First-principles data

Q: What does optB88-vdW give for TaMo2Pt [Ama2]?
A: The density of states within about 0.2 eV of the Fermi energy is 1.067 states/eV per atom.